DFT (r2SCAN) predicts that a defect-free single crystal of face-centered cubic Cu (pure uniaxial strain normal to (221) at 0 K, in the smallest cell, which cannot slip) (remark: not checked against measurements) has a theoretical tensile strength (peak normal stress) of 23.1 GPa.
DFT (r2SCAN) predicts that Pt diffusion in fcc Ir (bulk) (remark: this method missed its lab check) has a ΔE_sub of Pt relative to the most stable Pt state there of 0.00 eV and an energy of the Pt_Ir–v_Ir pair above the most favourable Pt configuration there of 1.50 eV.
r2SCAN+rVV10 gives Zn_2 cluster on the bare TiSi2(001) surface of the C54 phase (lowest-energy isomer located, incl. any surface reaction) (remark: this method missed its lab check; it reacts with the surface, and a lower structure may well be missing; the thin slab distorts; the surface is metastable, as it has a lower form) an energy per atom relative to the bulk metal of 0.10 eV and an average energy per atom needed to remove all atoms of the cluster from the surface to vacuum as free atoms of 1.59 eV.
DFT-PBEsol gives niobium trialuminide (I4/mmm) (D022 structure, uniaxial tension along [100] at a constant hydrostatic tension of 2 GPa, all other stress components relaxed, stress and strain measured from the hydrostatic state) a tensile Cauchy stress σ at a strain of 1% of 2.05 GPa, a tensile Cauchy stress σ at a strain of 2.5% of 5.06 GPa, a tensile Cauchy stress σ at a strain of 5% of 9.78 GPa, a tensile Cauchy stress σ at a strain of 7.5% of 14.0 GPa, a tensile Cauchy stress σ at a strain of 10% of 17.6 GPa and a tensile Cauchy stress σ at a strain of 12.5% of 20.2 GPa.